DFT results

| formula | space group | functional | result |
|---|---|---|---|
| orthorhombic CuRb2O2 | Immm | DFT (r2SCAN) | ρ_calc 3.92 g/cm3; cohesive energy per atom 3.33 eV atom⁻¹ |
| CsIF6 | Fm-3m | DFT (r2SCAN) | ρ_calc 2.48 g/cm3; ΔE vs. competing phases 48 meV atom⁻¹; cohesive energy per atom 2.91 eV atom⁻¹ |